Simulation summary

formula & space group & method & remark & highest-frequency Γ mode without LO–TO splitting [cm⁻¹] \\
\hline
Cr2Se3 & R-3c & DFT (r2SCAN) & without LO-TO splitting & 275 \\
VPd2Ni2 & C2/m, no. 12 & DFT (r2SCAN) & without LO-TO splitting & 244 \\
GaAl4N2As3 & I-4m2, no. 119 & DFT (r2SCAN) & without LO-TO splitting & 567 \\
ZrRuFeSn & F-43m & hybrid DFT (HSE06) & without LO-TO splitting & 243 \\